Computed values

crystal & system & theory & remark & result \\
\hline
hydroxylated monoclinic ZrO$_{2}$(001) surface bearing 7.5 bridging OH/nm², after 5.6 OH/nm² were substituted by F & reaction OH(surface) + 1/2 F2(g) → F(surface) + 1/2 O2(g) + 1/2 H2(g), cell area 1.07 nm² & rev-vdW-DF2//r²SCAN+rVV10 & not checked against measurements & mean reaction energy (from zero up to this coverage) -0.68 eV \\
Sn_6/ML-MoSe$_{2}$ (ML = monolayer) & lowest-energy geometry found, no chemical reaction with the support & HSE06+D3(BJ)//r²SCAN+rVV10 & the same calculation in r2SCAN+rVV10 missed its lab check & binding energy per atom against isolated adatoms (positive if bound) 1.55 eV; binding energy per atom against free atoms (positive if bound) 2.87 eV; energy to split into adsorbed clusters of 4 and 2 atoms 2.25 eV \\